* trigonal Al2NP (P3m1): AM05 (remark: doubtful) Hill shear modulus 55.75 GPa, E_Hill 144.1 GPa, single-crystal elastic constant C11 183.5 GPa, single-crystal elastic constant C12 80.50 GPa, single-crystal elastic constant C13 67.77 GPa, single-crystal elastic constant C33 249.9 GPa
* orthorhombic ThAu (Cmcm), (001) biaxial strain, ε = -1.5%: SevenNet-l3i5 (machine-learned potential) mean atomic volume 26.2 Å^3/atom